Computed values

compound; space group; method; resistivity at 300 K of a square wire 8 nm wide [μΩ cm]
CaNi2Ge2; I4/mmm; GGA-PBEsol; 24.5